Simulation summary

r²SCAN run on rhombohedral AlAgSe2(10-10) surface (space group R-3m), 6.4 Å film finished: electron affinity = 4.58 eV
GGA-PBEsol run on monoclinic AlGa2B2As5(010) surface (space group Cm), 7.4 Å film finished: electron affinity = 4.33 eV
HSE run on tetragonal Al3AsSb2(100) surface (space group I-4m2), 6.4 Å film finished: electron affinity = 4.82 eV
HISS+SOC run on monoclinic HgPbBaO2Br2(010) surface (space group Cm), 8.2 Å film finished: electron affinity = 2.11 eV
GGA-PBEsol run on InI2, (001) slab, about 11 Å thick, with Br for the outermost I finished: electron affinity = 4.25 eV
GGA-PBEsol run on hexagonal TlY2CsSe4(11-20) surface (space group P-6m2), 4.1 Å film finished: electron affinity = 2.82 eV
GGA-PBEsol run on tetragonal NaBTiO4(100) surface (space group I-4), 7.4 Å film finished: electron affinity = 4.16 eV
HSE run on tetragonal PtTiSr2O6(100) surface (space group I4/m), 5.5 Å film finished: electron affinity = 3.62 eV